When a nanosheet of MnCdCl4 (P2/m) (1-layer) is calculated with r2SCAN+rVV10, the ionization potential is 6.97 eV.